Relaxed structures from a DFT study of the reaction O-Sn(tBu)(NMe2)2* + H2O → O-Sn(tBu)(NMe2)(OH)* + HNMe2 (co-reactant's ligand exchange; following O-H* + Sn(tBu)(NMe2)3 → O-Sn(tBu)(NMe2)2* + HNMe2; the grafted Sn is bonded to one O of the surface) on hydroxylated rutile SnO2(110), with 4.7 terminal OH and 4.7 bridging OH per nm²

They can include metastable forms and reference structures, such as a clean host or a free molecule. Learned potentials proposed many of the starting structures, and made any amorphous part.

A slab (C8H44N2O108Sn49), relaxed in r2SCAN+rVV10 with the first 90 atoms held:
211
Lattice="11.7086 0 0 4.0184 10.9974 0 0 0 32.5" pbc="T T F"
H 0.828 0.143 6.003
H 3.453 1.976 6.006
H 6.062 3.806 6
H 8.692 5.643 6.003
H 11.317 7.475 6.007
H 13.927 9.304 6.001
O 2.922 1.295 6.444
O 5.537 3.125 6.444
O 8.164 4.962 6.444
O 10.786 6.794 6.445
O 13.402 8.622 6.445
O 4.319 10.459 6.444
H 6.565 1.755 6.693
H 9.187 3.588 6.692
H 11.807 5.422 6.694
H 2.718 7.256 6.695
H 5.341 9.089 6.694
H 7.963 10.921 6.693
O 7.095 1.01 7.107
O 9.716 2.843 7.107
O 12.337 4.676 7.109
O 3.249 6.51 7.108
O 5.871 8.343 7.108
O 8.492 10.176 7.108
O 9.669 0.12 8.24
O 12.29 1.953 8.241
O 3.202 3.786 8.242
O 5.824 5.618 8.24
O 8.445 7.452 8.241
O 11.066 9.284 8.242
Sn 2.659 1.777 8.392
Sn 5.279 3.61 8.392
Sn 7.901 5.443 8.391
Sn 10.522 7.275 8.392
Sn 13.143 9.109 8.392
Sn 4.056 10.942 8.392
Sn 8.5 1.793 8.464
Sn 11.122 3.626 8.466
Sn 2.034 5.459 8.466
Sn 4.655 7.292 8.465
Sn 7.277 9.125 8.466
Sn 9.898 10.958 8.466
O 4.719 1.633 8.638
O 7.339 3.466 8.635
O 9.961 5.299 8.638
O 12.582 7.132 8.638
O 3.494 8.965 8.635
O 6.116 10.798 8.637
O 7.262 0.776 9.745
O 9.883 2.609 9.745
O 12.504 4.442 9.746
O 3.417 6.274 9.746
O 6.038 8.107 9.745
O 8.659 9.94 9.746
O 11.658 0.071 10.449
O 5.192 3.738 10.449
O 7.813 5.57 10.449
O 2.571 1.904 10.45
O 10.434 7.403 10.45
O 13.056 9.236 10.45
Sn 1.314 0.911 11.747
O 5.114 1.058 11.712
Sn 3.936 2.744 11.747
O 7.735 2.891 11.712
Sn 6.556 4.577 11.747
O 10.356 4.724 11.713
Sn 9.178 6.41 11.747
O 12.977 6.557 11.713
Sn 11.799 8.243 11.747
O 3.89 8.39 11.713
Sn 14.42 10.076 11.748
O 6.511 10.223 11.714
Sn 7.173 0.904 11.802
Sn 9.794 2.737 11.802
Sn 12.415 4.57 11.802
Sn 3.328 6.403 11.802
Sn 5.949 8.236 11.802
Sn 8.57 10.069 11.802
O 9.226 0.759 11.857
O 11.847 2.592 11.857
O 2.76 4.425 11.858
O 5.381 6.258 11.858
O 8.002 8.091 11.858
O 10.623 9.924 11.857
O 2.657 1.782 13.054
O 5.278 3.615 13.054
O 7.899 5.448 13.054
O 10.52 7.28 13.054
O 13.141 9.114 13.054
O 4.054 10.947 13.054
O 7.118 0.975 13.848
O 9.74 2.811 13.846
O 12.364 4.646 13.846
O 3.28 6.479 13.849
O 5.901 8.309 13.854
O 8.518 10.139 13.852
O 9.642 0.166 15.038
O 12.26 1.999 15.035
O 3.175 3.833 15.04
O 5.797 5.665 15.042
O 8.416 7.495 15.045
O 11.039 9.33 15.044
Sn 11.695 0.02 15.1
Sn 2.605 1.854 15.098
Sn 5.227 3.687 15.098
Sn 11.085 3.678 15.148
Sn 7.848 5.519 15.098
Sn 10.469 7.353 15.096
Sn 13.092 9.186 15.098
Sn 5.84 0.012 15.162
O 4.665 1.7 15.189
Sn 8.464 1.845 15.151
O 7.287 3.533 15.193
O 9.907 5.365 15.195
Sn 13.71 5.515 15.152
O 12.529 7.199 15.191
Sn 4.624 7.348 15.163
O 3.442 9.032 15.192
Sn 7.241 9.178 15.169
O 6.063 10.865 15.192
O 12.451 4.513 16.443
O 7.218 0.848 16.45
O 9.831 2.684 16.451
O 3.367 6.349 16.454
O 5.988 8.178 16.471
O 8.612 10.005 16.465
O 2.506 1.989 17.149
O 11.603 0.153 17.153
O 5.138 3.825 17.151
O 7.756 5.652 17.159
O 10.375 7.484 17.152
O 13.003 9.319 17.153
O 5.063 1.13 18.212
O 12.915 6.619 18.238
O 7.685 2.961 18.269
O 10.305 4.787 18.272
O 3.833 8.451 18.261
O 6.469 10.291 18.251
Sn 1.283 0.96 18.436
Sn 3.9 2.795 18.422
Sn 6.517 4.63 18.435
Sn 9.145 6.463 18.425
Sn 11.765 8.298 18.424
Sn 14.385 10.129 18.436
Sn 7.115 0.981 18.504
Sn 9.744 2.808 18.506
Sn 12.368 4.64 18.492
Sn 3.272 6.483 18.512
Sn 5.892 8.314 18.542
Sn 8.514 10.155 18.535
O 9.192 0.805 18.673
O 11.819 2.637 18.671
O 2.732 4.47 18.65
O 5.349 6.301 18.687
O 7.977 8.137 18.707
O 10.595 9.965 18.663
O 2.693 1.748 19.784
O 5.309 3.568 19.787
O 7.938 5.408 19.798
O 10.563 7.23 19.784
O 13.167 9.072 19.792
O 4.082 10.902 19.781
H 3.254 1.003 20.189
H 5.845 2.811 20.185
H 8.47 4.654 20.196
H 11.097 6.48 20.185
H 13.69 8.31 20.194
H 4.626 10.123 20.164
O 5.534 8.832 20.431
O 6.805 1.442 20.452
O 9.482 3.288 20.463
O 12.128 5.131 20.452
O 2.89 6.891 20.463
O 8.339 10.779 20.45
H 6.152 0.804 20.79
H 13.949 6.234 20.764
H 8.952 2.604 20.897
H 11.618 4.443 20.902
H 8.021 10.147 21.161
H 8.256 7.56 21.284
H 4.863 5.691 21.475
H 0.751 1.108 21.941
H 9.602 8.516 21.896
H 6.545 5.635 22.023
C 8.633 8.081 22.165
C 5.504 5.626 22.355
Sn 5.699 8.646 22.395
H 14.53 10.754 22.355
H 2.346 0.56 22.47
N 7.705 9.133 22.569
C 1.296 0.623 22.762
H 5.317 4.656 22.833
H 3.066 6.841 22.937
H 8.813 7.338 22.957
N 4.773 10.309 23.077
C 15.041 10.352 23.243
C 5.203 6.74 23.35
H 14.637 9.358 23.44
H 1.231 1.284 23.638
H 9.102 10.31 23.607
C 3.742 6.698 23.781
C 8.16 9.778 23.794
H 14.773 10.994 24.094
H 3.533 5.712 24.215
H 7.427 10.501 24.151
H 7.172 6.658 24.302
H 3.52 7.445 24.545
C 6.114 6.644 24.572
H 8.348 9.056 24.603
H 5.92 5.693 25.084
H 5.93 7.447 25.29

A slab (C6H39NO109Sn49), relaxed in r2SCAN+rVV10 with the first 90 atoms held:
204
Lattice="11.7086 0 0 4.0184 10.9974 0 0 0 32.5" pbc="T T F"
H 0.828 0.143 6.003
H 3.453 1.976 6.006
H 6.062 3.806 6
H 8.692 5.643 6.003
H 11.317 7.475 6.007
H 13.927 9.304 6.001
O 2.922 1.295 6.444
O 5.537 3.125 6.444
O 8.164 4.962 6.444
O 10.786 6.794 6.445
O 13.402 8.622 6.445
O 4.319 10.459 6.444
H 6.565 1.755 6.693
H 9.187 3.588 6.692
H 11.807 5.422 6.694
H 2.718 7.256 6.695
H 5.341 9.089 6.694
H 7.963 10.921 6.693
O 7.095 1.01 7.107
O 9.716 2.843 7.107
O 12.337 4.676 7.109
O 3.249 6.51 7.108
O 5.871 8.343 7.108
O 8.492 10.176 7.108
O 9.669 0.12 8.24
O 12.29 1.953 8.241
O 3.202 3.786 8.242
O 5.824 5.618 8.24
O 8.445 7.452 8.241
O 11.066 9.284 8.242
Sn 2.659 1.777 8.392
Sn 5.279 3.61 8.392
Sn 7.901 5.443 8.391
Sn 10.522 7.275 8.392
Sn 13.143 9.109 8.392
Sn 4.056 10.942 8.392
Sn 8.5 1.793 8.464
Sn 11.122 3.626 8.466
Sn 2.034 5.459 8.466
Sn 4.655 7.292 8.465
Sn 7.277 9.125 8.466
Sn 9.898 10.958 8.466
O 4.719 1.633 8.638
O 7.339 3.466 8.635
O 9.961 5.299 8.638
O 12.582 7.132 8.638
O 3.494 8.965 8.635
O 6.116 10.798 8.637
O 7.262 0.776 9.745
O 9.883 2.609 9.745
O 12.504 4.442 9.746
O 3.417 6.274 9.746
O 6.038 8.107 9.745
O 8.659 9.94 9.746
O 11.658 0.071 10.449
O 5.192 3.738 10.449
O 7.813 5.57 10.449
O 2.571 1.904 10.45
O 10.434 7.403 10.45
O 13.056 9.236 10.45
Sn 1.314 0.911 11.747
O 5.114 1.058 11.712
Sn 3.936 2.744 11.747
O 7.735 2.891 11.712
Sn 6.556 4.577 11.747
O 10.356 4.724 11.713
Sn 9.178 6.41 11.747
O 12.977 6.557 11.713
Sn 11.799 8.243 11.747
O 3.89 8.39 11.713
Sn 14.42 10.076 11.748
O 6.511 10.223 11.714
Sn 7.173 0.904 11.802
Sn 9.794 2.737 11.802
Sn 12.415 4.57 11.802
Sn 3.328 6.403 11.802
Sn 5.949 8.236 11.802
Sn 8.57 10.069 11.802
O 9.226 0.759 11.857
O 11.847 2.592 11.857
O 2.76 4.425 11.858
O 5.381 6.258 11.858
O 8.002 8.091 11.858
O 10.623 9.924 11.857
O 2.657 1.782 13.054
O 5.278 3.615 13.054
O 7.899 5.448 13.054
O 10.52 7.28 13.054
O 13.141 9.114 13.054
O 4.054 10.947 13.054
O 7.121 0.977 13.847
O 9.742 2.812 13.846
O 12.365 4.645 13.847
O 8.519 10.139 13.849
O 3.28 6.477 13.85
O 5.899 8.307 13.852
O 9.643 0.166 15.041
O 12.261 1.997 15.04
O 3.174 3.831 15.044
O 5.797 5.665 15.043
O 8.417 7.494 15.047
O 11.04 9.33 15.045
Sn 11.695 0.019 15.101
Sn 8.467 1.846 15.15
Sn 2.605 1.853 15.1
Sn 5.228 3.687 15.098
Sn 11.087 3.679 15.15
Sn 7.848 5.518 15.097
Sn 10.47 7.353 15.097
Sn 13.093 9.185 15.1
Sn 5.843 0.013 15.156
O 4.664 1.699 15.189
O 7.288 3.532 15.191
O 9.907 5.365 15.196
Sn 13.71 5.514 15.155
O 12.529 7.198 15.191
Sn 4.622 7.346 15.164
O 3.443 9.031 15.192
Sn 7.24 9.176 15.16
O 6.063 10.864 15.193
O 7.218 0.851 16.446
O 12.451 4.513 16.447
O 9.833 2.684 16.451
O 3.364 6.35 16.459
O 5.988 8.181 16.468
O 8.613 10.002 16.452
O 11.604 0.147 17.159
O 2.504 1.986 17.157
O 5.136 3.826 17.15
O 7.753 5.649 17.157
O 10.38 7.481 17.154
O 13.01 9.312 17.155
O 5.063 1.132 18.2
O 12.911 6.617 18.245
O 7.686 2.964 18.263
O 10.304 4.788 18.27
O 3.834 8.45 18.268
O 6.475 10.295 18.255
Sn 1.281 0.956 18.442
Sn 3.901 2.792 18.423
Sn 6.516 4.63 18.436
Sn 9.142 6.462 18.417
Sn 11.766 8.296 18.431
Sn 14.385 10.126 18.443
Sn 7.117 0.983 18.499
Sn 9.744 2.809 18.507
Sn 12.366 4.64 18.498
Sn 3.272 6.48 18.521
Sn 5.892 8.318 18.535
Sn 8.525 10.154 18.509
O 10.607 9.967 18.634
O 9.195 0.805 18.671
O 11.819 2.635 18.674
O 2.73 4.464 18.654
O 5.35 6.3 18.684
O 7.977 8.135 18.701
O 2.692 1.74 19.797
O 5.31 3.559 19.781
O 7.936 5.421 19.803
O 10.532 7.244 19.805
O 13.169 9.067 19.796
O 4.085 10.901 19.792
H 3.223 1.009 20.228
H 5.849 2.801 20.179
H 8.47 4.66 20.194
H 11.071 6.495 20.2
H 13.692 8.306 20.202
H 4.618 10.135 20.194
O 6.809 1.452 20.443
O 5.536 8.8 20.438
O 8.405 10.724 20.434
O 9.47 3.3 20.459
O 12.11 5.137 20.452
O 2.893 6.885 20.467
H 6.171 0.804 20.791
H 13.957 6.229 20.781
H 8.94 2.618 20.896
H 11.605 4.448 20.906
H 8.386 9.954 21.05
H 4.87 5.594 21.49
H 8.683 7.811 21.488
H 6.522 5.16 21.959
O 8.28 8.511 22.015
Sn 6.292 8.393 22.221
C 5.532 5.422 22.338
H 0.644 0.522 22.44
H 3.098 0.805 22.828
H 5.149 4.554 22.89
H 3.891 10.01 22.944
H 3.484 7.14 22.964
C 4.678 10.725 23.201
C 5.578 6.623 23.268
N 5.968 10.069 23.305
C 3.023 0.005 23.582
H 8.002 10.489 23.623
C 4.183 6.966 23.785
H 7.557 6.172 24.078
H 0.389 0.186 24.162
H 3.806 6.118 24.371
C 6.546 6.399 24.425
H 4.193 7.84 24.44
H 2.854 0.487 24.554
H 6.198 5.544 25.018
H 6.597 7.264 25.091

A slab (C6H39NO109Sn49), relaxed in r2SCAN+rVV10 with the first 90 atoms held:
204
Lattice="11.7086 0 0 4.0184 10.9974 0 0 0 32.5" pbc="T T F"
H 0.828 0.143 6.003
H 3.453 1.976 6.006
H 6.062 3.806 6
H 8.692 5.643 6.003
H 11.317 7.475 6.007
H 13.927 9.304 6.001
O 2.922 1.295 6.444
O 5.537 3.125 6.444
O 8.164 4.962 6.444
O 10.786 6.794 6.445
O 13.402 8.622 6.445
O 4.319 10.459 6.444
H 6.565 1.755 6.693
H 9.187 3.588 6.692
H 11.807 5.422 6.694
H 2.718 7.256 6.695
H 5.341 9.089 6.694
H 7.963 10.921 6.693
O 7.095 1.01 7.107
O 9.716 2.843 7.107
O 12.337 4.676 7.109
O 3.249 6.51 7.108
O 5.871 8.343 7.108
O 8.492 10.176 7.108
O 9.669 0.12 8.24
O 12.29 1.953 8.241
O 3.202 3.786 8.242
O 5.824 5.618 8.24
O 8.445 7.452 8.241
O 11.066 9.284 8.242
Sn 2.659 1.777 8.392
Sn 5.279 3.61 8.392
Sn 7.901 5.443 8.391
Sn 10.522 7.275 8.392
Sn 13.143 9.109 8.392
Sn 4.056 10.942 8.392
Sn 8.5 1.793 8.464
Sn 11.122 3.626 8.466
Sn 2.034 5.459 8.466
Sn 4.655 7.292 8.465
Sn 7.277 9.125 8.466
Sn 9.898 10.958 8.466
O 4.719 1.633 8.638
O 7.339 3.466 8.635
O 9.961 5.299 8.638
O 12.582 7.132 8.638
O 3.494 8.965 8.635
O 6.116 10.798 8.637
O 7.262 0.776 9.745
O 9.883 2.609 9.745
O 12.504 4.442 9.746
O 3.417 6.274 9.746
O 6.038 8.107 9.745
O 8.659 9.94 9.746
O 11.658 0.071 10.449
O 5.192 3.738 10.449
O 7.813 5.57 10.449
O 2.571 1.904 10.45
O 10.434 7.403 10.45
O 13.056 9.236 10.45
Sn 1.314 0.911 11.747
O 5.114 1.058 11.712
Sn 3.936 2.744 11.747
O 7.735 2.891 11.712
Sn 6.556 4.577 11.747
O 10.356 4.724 11.713
Sn 9.178 6.41 11.747
O 12.977 6.557 11.713
Sn 11.799 8.243 11.747
O 3.89 8.39 11.713
Sn 14.42 10.076 11.748
O 6.511 10.223 11.714
Sn 7.173 0.904 11.802
Sn 9.794 2.737 11.802
Sn 12.415 4.57 11.802
Sn 3.328 6.403 11.802
Sn 5.949 8.236 11.802
Sn 8.57 10.069 11.802
O 9.226 0.759 11.857
O 11.847 2.592 11.857
O 2.76 4.425 11.858
O 5.381 6.258 11.858
O 8.002 8.091 11.858
O 10.623 9.924 11.857
O 2.657 1.782 13.054
O 5.278 3.615 13.054
O 7.899 5.448 13.054
O 10.52 7.28 13.054
O 13.141 9.114 13.054
O 4.054 10.947 13.054
O 7.12 0.976 13.847
O 9.742 2.812 13.846
O 12.365 4.645 13.847
O 8.519 10.139 13.849
O 3.279 6.477 13.85
O 5.898 8.307 13.852
O 9.643 0.166 15.039
O 12.261 1.998 15.038
O 3.174 3.831 15.042
O 5.797 5.665 15.042
O 8.417 7.495 15.045
O 11.04 9.33 15.044
Sn 11.695 0.02 15.101
Sn 8.467 1.846 15.15
Sn 2.605 1.853 15.099
Sn 5.227 3.687 15.097
Sn 11.087 3.679 15.15
Sn 7.848 5.519 15.098
Sn 10.47 7.353 15.098
Sn 13.093 9.186 15.1
Sn 5.842 0.013 15.157
O 4.664 1.699 15.188
O 7.288 3.533 15.191
O 9.908 5.365 15.195
Sn 13.71 5.514 15.155
O 12.529 7.198 15.191
Sn 4.621 7.346 15.164
O 3.443 9.031 15.19
Sn 7.24 9.176 15.16
O 6.063 10.864 15.191
O 7.219 0.85 16.446
O 12.451 4.514 16.447
O 9.833 2.685 16.451
O 3.365 6.348 16.459
O 5.989 8.179 16.466
O 8.613 10.001 16.453
O 5.137 3.825 17.148
O 11.604 0.149 17.158
O 2.504 1.987 17.154
O 7.755 5.651 17.159
O 10.378 7.481 17.156
O 13.007 9.315 17.156
O 5.063 1.13 18.201
O 12.912 6.619 18.249
O 7.687 2.963 18.263
O 10.304 4.789 18.274
O 3.831 8.45 18.257
O 6.472 10.293 18.252
Sn 1.281 0.957 18.442
Sn 3.901 2.792 18.42
Sn 6.516 4.629 18.434
Sn 9.142 6.464 18.425
Sn 11.766 8.297 18.431
Sn 14.385 10.128 18.441
Sn 7.117 0.982 18.498
Sn 9.744 2.809 18.507
Sn 12.367 4.64 18.498
Sn 3.272 6.481 18.521
Sn 5.89 8.316 18.531
Sn 8.522 10.153 18.513
O 10.604 9.967 18.639
O 9.194 0.806 18.671
O 11.819 2.636 18.674
O 2.731 4.465 18.654
O 5.35 6.299 18.685
O 7.974 8.136 18.706
O 2.695 1.741 19.792
O 5.312 3.556 19.777
O 7.937 5.415 19.803
O 10.537 7.247 19.806
O 13.17 9.069 19.796
O 4.085 10.903 19.792
H 3.233 1.006 20.217
H 5.85 2.797 20.176
H 8.472 4.655 20.192
H 11.074 6.498 20.202
H 13.693 8.311 20.204
H 4.618 10.127 20.184
O 6.809 1.452 20.443
O 5.508 8.806 20.425
O 8.387 10.734 20.434
O 9.469 3.296 20.46
O 12.119 5.136 20.454
O 2.9 6.886 20.472
H 6.175 0.802 20.795
H 13.959 6.233 20.781
H 8.937 2.614 20.894
H 11.616 4.447 20.909
H 8.275 9.984 21.065
H 4.791 5.521 21.504
H 8.532 7.901 21.691
H 6.496 5.197 21.849
O 8.075 8.626 22.134
C 5.518 5.367 22.302
Sn 6.091 8.38 22.266
H 11.591 0.061 22.501
H 2.23 0.862 22.459
H 5.237 4.451 22.837
H 3.393 6.899 23.134
C 2.433 0.189 23.307
C 5.535 6.529 23.279
H 3.531 9.525 23.305
N 5.581 10.024 23.329
C 4.177 10.405 23.343
H 7.499 10.885 23.263
H 7.589 6.188 23.947
C 4.157 6.736 23.898
H 2.29 0.773 24.225
H 15.654 10.946 24.27
C 6.59 6.328 24.364
H 3.884 5.831 24.454
H 4.142 7.572 24.601
H 6.339 5.425 24.935
H 6.626 7.165 25.066

A slab (C6H39NO109Sn49), relaxed in r2SCAN+rVV10 with the first 90 atoms held:
204
Lattice="11.7086 0 0 4.0184 10.9974 0 0 0 32.5" pbc="T T F"
H 0.828 0.143 6.003
H 3.453 1.976 6.006
H 6.062 3.806 6
H 8.692 5.643 6.003
H 11.317 7.475 6.007
H 13.927 9.304 6.001
O 2.922 1.295 6.444
O 5.537 3.125 6.444
O 8.164 4.962 6.444
O 10.786 6.794 6.445
O 13.402 8.622 6.445
O 4.319 10.459 6.444
H 6.565 1.755 6.693
H 9.187 3.588 6.692
H 11.807 5.422 6.694
H 2.718 7.256 6.695
H 5.341 9.089 6.694
H 7.963 10.921 6.693
O 7.095 1.01 7.107
O 9.716 2.843 7.107
O 12.337 4.676 7.109
O 3.249 6.51 7.108
O 5.871 8.343 7.108
O 8.492 10.176 7.108
O 9.669 0.12 8.24
O 12.29 1.953 8.241
O 3.202 3.786 8.242
O 5.824 5.618 8.24
O 8.445 7.452 8.241
O 11.066 9.284 8.242
Sn 2.659 1.777 8.392
Sn 5.279 3.61 8.392
Sn 7.901 5.443 8.391
Sn 10.522 7.275 8.392
Sn 13.143 9.109 8.392
Sn 4.056 10.942 8.392
Sn 8.5 1.793 8.464
Sn 11.122 3.626 8.466
Sn 2.034 5.459 8.466
Sn 4.655 7.292 8.465
Sn 7.277 9.125 8.466
Sn 9.898 10.958 8.466
O 4.719 1.633 8.638
O 7.339 3.466 8.635
O 9.961 5.299 8.638
O 12.582 7.132 8.638
O 3.494 8.965 8.635
O 6.116 10.798 8.637
O 7.262 0.776 9.745
O 9.883 2.609 9.745
O 12.504 4.442 9.746
O 3.417 6.274 9.746
O 6.038 8.107 9.745
O 8.659 9.94 9.746
O 11.658 0.071 10.449
O 5.192 3.738 10.449
O 7.813 5.57 10.449
O 2.571 1.904 10.45
O 10.434 7.403 10.45
O 13.056 9.236 10.45
Sn 1.314 0.911 11.747
O 5.114 1.058 11.712
Sn 3.936 2.744 11.747
O 7.735 2.891 11.712
Sn 6.556 4.577 11.747
O 10.356 4.724 11.713
Sn 9.178 6.41 11.747
O 12.977 6.557 11.713
Sn 11.799 8.243 11.747
O 3.89 8.39 11.713
Sn 14.42 10.076 11.748
O 6.511 10.223 11.714
Sn 7.173 0.904 11.802
Sn 9.794 2.737 11.802
Sn 12.415 4.57 11.802
Sn 3.328 6.403 11.802
Sn 5.949 8.236 11.802
Sn 8.57 10.069 11.802
O 9.226 0.759 11.857
O 11.847 2.592 11.857
O 2.76 4.425 11.858
O 5.381 6.258 11.858
O 8.002 8.091 11.858
O 10.623 9.924 11.857
O 2.657 1.782 13.054
O 5.278 3.615 13.054
O 7.899 5.448 13.054
O 10.52 7.28 13.054
O 13.141 9.114 13.054
O 4.054 10.947 13.054
O 7.121 0.976 13.847
O 9.742 2.812 13.846
O 12.365 4.646 13.848
O 8.519 10.14 13.849
O 3.28 6.476 13.851
O 5.898 8.307 13.852
O 9.644 0.166 15.04
O 12.26 1.997 15.037
O 3.173 3.831 15.041
O 5.798 5.665 15.042
O 8.418 7.495 15.043
O 11.039 9.329 15.045
Sn 11.695 0.02 15.102
Sn 8.467 1.847 15.15
Sn 2.605 1.853 15.098
Sn 5.227 3.687 15.094
Sn 11.087 3.679 15.149
Sn 7.849 5.519 15.098
Sn 10.47 7.353 15.1
Sn 13.093 9.186 15.1
Sn 5.842 0.013 15.157
O 4.664 1.699 15.186
O 7.288 3.533 15.194
O 9.908 5.365 15.196
Sn 13.71 5.515 15.157
O 12.529 7.199 15.193
Sn 4.621 7.345 15.164
O 3.443 9.031 15.193
Sn 7.24 9.176 15.159
O 6.063 10.863 15.193
O 7.222 0.847 16.444
O 12.449 4.515 16.449
O 9.834 2.686 16.452
O 3.363 6.352 16.461
O 5.99 8.179 16.465
O 8.611 10.002 16.453
O 5.134 3.825 17.143
O 11.604 0.15 17.161
O 2.501 1.986 17.151
O 7.76 5.654 17.159
O 10.378 7.477 17.16
O 13.008 9.314 17.156
O 5.065 1.133 18.186
O 7.688 2.961 18.256
O 10.302 4.791 18.281
O 12.913 6.619 18.25
O 3.836 8.451 18.263
O 6.469 10.291 18.252
Sn 1.282 0.958 18.444
Sn 3.898 2.792 18.416
Sn 6.517 4.626 18.421
Sn 9.141 6.467 18.436
Sn 11.765 8.298 18.432
Sn 14.386 10.126 18.442
Sn 7.117 0.981 18.496
Sn 9.744 2.809 18.508
Sn 12.366 4.641 18.5
Sn 3.273 6.482 18.526
Sn 5.896 8.311 18.53
Sn 8.52 10.158 18.513
O 10.601 9.967 18.646
O 9.195 0.806 18.675
O 11.818 2.636 18.677
O 2.731 4.468 18.655
O 5.35 6.296 18.684
O 7.979 8.14 18.709
O 2.695 1.746 19.787
O 5.314 3.552 19.767
O 7.923 5.41 19.805
O 10.543 7.246 19.81
O 13.169 9.072 19.796
O 4.088 10.897 19.797
H 3.245 1.007 20.204
H 5.853 2.793 20.166
H 8.457 4.649 20.192
H 11.081 6.495 20.202
H 13.695 8.312 20.203
H 4.62 10.127 20.19
O 6.805 1.453 20.44
O 5.543 8.785 20.43
O 8.379 10.785 20.42
O 9.462 3.295 20.462
O 12.121 5.135 20.457
O 2.893 6.907 20.472
H 6.156 0.812 20.782
H 13.952 6.257 20.784
H 8.932 2.611 20.895
H 11.619 4.443 20.911
H 8.227 10.071 21.09
H 5.677 5.225 21.432
H 8.619 8.191 22.081
H 1.379 0.657 22.164
H 4.191 5.66 22.26
Sn 6.078 8.326 22.275
O 8.001 8.906 22.262
C 5.229 5.363 22.413
H 15.029 10.289 22.444
H 7.95 5.771 22.459
H 5.239 4.389 22.92
H 2.849 0.145 23.029
C 1.76 0.181 23.082
C 6.003 6.366 23.249
N 5.233 9.849 23.311
C 7.452 5.918 23.421
C 3.778 9.867 23.352
H 3.38 8.858 23.487
H 1.488 0.836 23.92
H 7.459 4.952 23.941
H 8.038 6.62 24.019
H 15.147 10.473 24.201
H 4.296 6.867 24.515
C 5.344 6.579 24.609
H 5.376 5.633 25.163
H 5.852 7.337 25.209
